Simulation summary

Compound & Space group & Method & Bulk modulus B$_0$ [GPa] \\
\hline
Sc2Se3 & R-3m & DFT (LDA) & 39 \\